Calculated properties

## CH2 adsorbed on Mo/N-terminated β-Mo2N(001)
optB88-vdW//rev-vdW-DF2 results
remark: the same calculation in rev-vdW-DF2 missed its lab check
formation energy (against CH4(g) and H2(g)): 0.51 eV

## Ru (P63/mmc, #194), off-center O on the Ru site
r²SCAN + defect scattering theory results
remark: another form has nearly the same energy
residual resistivity in the dilute limit (averaged over directions): 7.68 μΩ cm per at.%
residual resistivity in the dilute limit (along a): 8.14 μΩ cm per at.%
residual resistivity in the dilute limit (along c): 6.75 μΩ cm per at.%

## gaseous TaI4, name: tantalum tetraiodide
ωB97M-V//ωB97X-D3(BJ) results
change in the cation's energy on relaxing from the neutral's geometry: -0.08 eV
change in the anion's energy on relaxing from the neutral's geometry: -0.31 eV

## gaseous ZrF4(NMe3), name: tetrafluoro(trimethylamine)zirconium
PBE0-D3(BJ)//ωB97X-D3(BJ) results
remark: not checked against measurements; the ion is at best metastable; a dipole-bound anion wouldn't show in this basis
adiabatic electron affinity: -0.16 eV

## aluminum nitride AlN (P63mc, #186), intrinsic I_1 fault on the (0001) plane, 3% compressive strain normal to the plane, including the work done against the constant normal stress
r²SCAN results
remark: not checked against measurements
fault energy: 158 mJ/m²

## anatase TiO2 (I41/amd), Ag on Ti's site
DD-RSH-CAM results
distance from the Ag atom to its nearest neighbour, O (charge +3): 1.90 Å
displacement of the Ag atom from the lattice site (charge +3): 0.19 Å
distance from the Ag atom to its nearest neighbour, O (charge +2): 1.92 Å
displacement of the Ag atom from the lattice site (charge +2): 0.19 Å
distance from the Ag atom to its nearest neighbour, O (charge -1): 2.08 Å
displacement of the Ag atom from the lattice site (charge -1): 0.00 Å

## H2O* + Cl* → HCl* + OH* step on the (111) surface of Cu
rev-vdW-DF2 results
remark: this method missed its lab check
activation barrier from the separately adsorbed reactants: 1.14 eV

## 3C-SiC, substitutional Mn on the C site
r²SCAN with HSE06 band edges results
remark: this method missed its lab check on levels
zero phonon line (hole capture at charge +1): 1.42 eV
relaxation energy (hole capture at charge +1): 0.66 eV
mean phonon energy (hole capture at charge +1): 51 meV
lower bound on the Huang Rhys factor (hole capture at charge +1): 13.0
classical barrier to nonradiative capture (hole capture at charge +1): 0.22 eV
emission width at 300 K (hole capture at charge +1): 0.50 eV

## zinc-blende GaP (F-43m), interstitial Ga, charge +1, atom: P with 5 Ga at 2.37 to 2.75 Å, 2.8 Å from the defect
r²SCAN ΔSCF results
remark: such values missed their lab check, which had only other elements
core-level P 2p binding-energy shift (relative to the perfect crystal): 0.38 eV
initial-state part of the P 2p shift (relative to the perfect crystal): 0.53 eV
final-state (screening) part of the P 2p shift (relative to the perfect crystal): -0.15 eV

## chlorine-on-oxygen substitutional defect in In2O3 (amorphous), O site with original O–In bond lengths of 2.09, 2.14, 2.21 and 2.27 Å, E_F at the CBM, referenced to ½Cl2 and ½O2
HISS results
remark: a learned potential made the glass; not checked against measurements; one site in one model; a lower form of another sort isn't counted
formation energy (charge +1): 2.09 eV

## the gas-phase dissociative electron attachment e⁻ + CH2=CMeCOOMe → CH3C(CH2)CO2 + CH3⁻, parent molecule: methyl methacrylate
B2GP-PLYP-D3(BJ)//ωB97X-D3(BJ) results
remark: not checked against measurements
thermochemical threshold energy at 0 K: 3.65 eV

## reduced-density amorphous InGaZnO4 (ρ = 4.75 g cm⁻³), H atom (neighbours Ga at 1.59 Å (which has 3 O), In at 2.25 Å (4 O); nearest O at 2.66 and 2.77 Å) at an O vacancy holding one H (charge 0; as H on metal; the missing O was bonded to 2 In and 1 Ga; nearest metals Ga at 1.6 Å, In at 2.3 Å, In at 3.2 Å, Ga at 3.3 Å and In at 3.6 Å)
LAK on r²SCAN geometries results
remark: a learned potential made the glass; this form is never the stable one in HSE06
net s spin on the atom (in its PAW sphere): 0.002 electrons

## amorphous Al2O3 film surface with an areal OH density of 7.2/nm², 1-octanethiol adsorbed, 2.22 nm² supercell
HSE06-D3(BJ)//r²SCAN+rVV10 results
remark: not checked against measurements; one patch of a glass that a learned potential made; the slab has a lower form
molecular adsorption energy (negative if bound): -1.41 eV

## amorphous Si2N2O with 1.7 NH2, 3.4 OH and 3.4 NH per nm², reaction O-H* + Ru(EtCp)2 → O-Ru(EtCp)* + EtCpH (Ru(EtCp)2 = bis(ethylcyclopentadienyl)ruthenium), 1.18 nm² cell, gas at 10 Pa
transition-state theory on optB88-vdW//r²SCAN+rVV10 results
remark: r2SCAN+rVV10 missed its lab check on sticking probabilities; its edge-sharing tetrahedra may be unusually reactive; one patch of a glass that a learned potential made; the slab has a lower form
log10 of the net rate per site in s⁻¹, ignoring competing reactions (150 °C): -16.7
log10 of the net rate per site in s⁻¹, ignoring competing reactions (250 °C): -12.6
log10 of the net rate per site in s⁻¹, ignoring competing reactions (350 °C): -9.9
log10 of the net rate per site in s⁻¹, ignoring competing reactions (450 °C): -8.0

## an adatom of Se on free-standing monolayer GaSe
HSE06 results
remark: the same atoms are lower as another defect; not checked against measurements
formation energy when neutral (from solid Se): 1.51 eV
formation energy when neutral (Ga-rich): 2.93 eV
formation energy when neutral (Se-rich): 1.51 eV

## diamond cubic Si (Fd-3m), Mg on Si's site, net spin 3 μB at charge +1 and 2 μB at charge 0
r²SCAN results
remark: the spin is unsure; one charge would lose its carrier to a band; such energies were too low in their lab check
vertical emission energy if radiative (electron capture at charge +1): 0.73 eV

## gas-phase dissociative ionization e⁻ + nOctSH → CH3CH2CH2CH2CH2CH2CH2CHSH + H⁺ + 2 e⁻, parent molecule: 1-octanethiol
ωB97M-V//ωB97X-D3(BJ) results
remark: not checked against measurements
thermochemical threshold energy at 0 K: 17.41 eV

## reaction BC* → B* + C* on Si-terminated tetragonal MoSi2(112)
r²SCAN+rVV10//rev-vdW-DF2 results
remark: the same calculation in rev-vdW-DF2 missed its lab check; the saddle has no imaginary mode on a rigid slab; the surface itself rearranges
activation barrier from the adsorbed reactant: 2.13 eV

## reaction Ir(Me-amd)* → Ir(CH3NC(CH2)NCH3)* + H* on Si-terminated IrSi(011) (axes b < a < c), Me-amd: N,N'-dimethylacetamidinate
r²SCAN+rVV10//rev-vdW-DF2 results
remark: this method puts whole depositions too far uphill
reaction energy (each species adsorbed separately): 0.14 eV

## Ar + Nb system (two neutral atoms in free space), lowest-energy electronic state found
scalar-relativistic r²SCAN results
energy of the next electron configuration found above the lowest (1.3 Å apart): 0.02 eV
energy of the next electron configuration found above the lowest (1.4 Å apart): 0.01 eV
energy of the next electron configuration found above the lowest (1.5 Å apart): 0.16 eV
energy of the next electron configuration found above the lowest (1.6 Å apart): 0.34 eV
energy of the next electron configuration found above the lowest (1.8 Å apart): 0.62 eV
energy of the next electron configuration found above the lowest (2 Å apart): 0.77 eV

## Si-O bond breaking by HF(aq) in SiO2 modeled as a Si(OH)3-OSiH3 cluster, with 3 extra explicit water molecules and 1 M etchant, via an associative route
ωB97M-V/SMD//B3LYP-D4 results
remark: this method missed its lab check
electronic energy of the product complex relative to the separated reactants: -50.3 kJ/mol

## the gas-phase dissociation FSO3H⁻ (in loosely held pieces) → SO2(OH)⁻ + F, parent molecule: fluorosulfonic acid
ωB97M-V//ωB97X-D3(BJ) results
remark: not checked against measurements
dissociation energy at 0 K: 3.38 eV

## bond scission of adsorbed CH3C(CH2)OH that gives CH3C(CH)OH* and H* on molybdenum (110)
rev-vdW-DF2 results
C-H distance in the transition state (breaking bond): 1.66 Å
magnitude of the transition state's imaginary frequency (rigid slab): 843 cm-1
net Bader charge on the adsorbate in the transition state: -1.00 e
zero-point correction to the forward barrier: -0.16 eV

## amorphous oxide with a metal composition of In:Ga:Zn = 3:1:2, In atom (bonded to 6 O; 3.98 Å from the defect) at interstitial H (charge -1; as a hydroxyl; nearest metals Ga at 2.4 Å, In at 2.6 Å, Zn at 2.7 Å, In at 2.7 Å and In at 2.9 Å)
r²SCAN results
remark: not checked against measurements; a learned potential made the glass; metals trap two of the electrons, and in HSE06 such forms are almost never as stable as charge +1; includes a lasting rearrangement of the glass; without the cell's charged background, about 0.2 eV higher per unit of positive charge; with the core hole its sign may differ
initial-state In 1s binding-energy shift (relative to its element's mean in the defect-free film): -0.37 eV
initial-state In 1s binding-energy shift (relative to the same atom without the defect): 0.02 eV

## h-BN, substitutional Cd on the B site
r²SCAN+rVV10 results
remark: this charge state isn't settled
distance from the Cd atom to its nearest neighbour, N (charge +1): 2.17 Å
displacement of the Cd atom from the lattice site (charge +1): 1.36 Å
distance from the Cd atom to its nearest neighbour, N (charge 0): 2.07 Å
displacement of the Cd atom from the lattice site (charge 0): 1.29 Å
distance from the Cd atom to its nearest neighbour, N (charge -1): 2.07 Å
displacement of the Cd atom from the lattice site (charge -1): 1.23 Å

## amorphous oxide with a metal composition of In:Ga:Zn = 3:1:1, O atom (bonded to 2 In and 1 Ga at 1.88 to 2.19 Å), defect-free, melt-quenched sample 3
r²SCAN with semicore states results
remark: such values missed their lab check; a learned potential made the glass; the sign means little, as η is near 1
quadrupole coupling C_Q of ¹⁷O: -3.15 MHz

## gaseous N,N'-diisopropylformamidine (HiPr-fmd), C atom (bonded to H, N and 2 C; C-N 1.46 Å, C-C 1.52 to 1.53 Å), gas phase, single molecule
r²SCAN on r²SCAN+rVV10 geometries results
Bader charge of C (ground state): 0.41 e
Bader charge of C (with the core hole, counting its charge): -0.70 e

## gas-phase DI channel e⁻ + C2H5Cl → 2e⁻ + C2H5⁺ + Cl, parent molecule: chloroethane
ωB97M-V//ωB97X-D3(BJ) results
thermochemical threshold energy at 0 K: 11.60 eV

## gaseous Zr(NMe2)2, name: bis(dimethylamido)zirconium
B2GP-PLYP-D3(BJ)//ωB97X-D3(BJ) results
remark: not checked against measurements; a ground state's spin is unsure
adiabatic ionization energy: 5.33 eV

## substitutional Sb on the Se site in freestanding InSe monolayer
HSE06 results
remark: not checked against measurements
formation energy when neutral (from solid Sb and solid Se): 2.21 eV

## wurtzite-structure Al0.83Sc0.17N with 8.33% of its cation sites occupied by La, 0 GPa, Al36Sc8La4N48 quasirandom supercell, single configuration, one polar domain
HSE06 results
remark: not checked against measurements
piezoelectric constant e33: 2.07 C/m²
piezoelectric constant e31: -0.64 C/m²
piezoelectric constant e15: -0.41 C/m²
piezoelectric constant e31,f of a clamped film: -1.59 C/m²

## zinc bromide ZnBr2 (I41/acd, #142)
RPBE//rev-vdW-DF2 results
remark: not checked against measurements
harmonic enthalpy of formation at 298 K (from solid Zn and Br2 gas at 1 bar): -0.895 eV/atom